Computed values

One impact of a neutral 25 eV Ar atom on bare Ru(0001) (incident along the normal, on a line that passes 1.49 Å from Ru at the top and 1.54 Å from Ru at the top, slab at 0 K, depths below the host's highest atom, negative above it) was studied in r²SCAN molecular dynamics (remark: one trajectory, not a mean), where its slab KE at t = 36.4 fs equals 5.18 eV, its slab KE at t = 74.8 fs equals 9.45 eV, its slab KE at t = 95.2 fs equals 8.17 eV, its slab KE at t = 113.2 fs equals 4.63 eV, its slab KE at t = 147.4 fs equals 8.04 eV and its slab KE at t = 164.4 fs equals 9.24 eV.
Within r²SCAN molecular dynamics, one impact of a neutral 25 eV Ne atom on bare (100) face of Si with tilted dimers in p(2×2) periodicity (target at 0 K, bombarded at normal incidence, line of incidence 1.79 Å from Si in the surface plane and 0.84 Å from Si 1.4 Å beneath it, depth zero at the highest host atom, negative on the vacuum side) (remark: one trajectory, not a mean) is found to have a slab KE at t = 25.1 fs of 2.37 eV, a slab KE at t = 28.5 fs of 4.30 eV, a slab KE at t = 50.1 fs of 9.62 eV, a slab KE at t = 87 fs of 7.05 eV, a slab KE at t = 128.5 fs of 5.11 eV and a slab KE at t = 167.9 fs of 7.41 eV.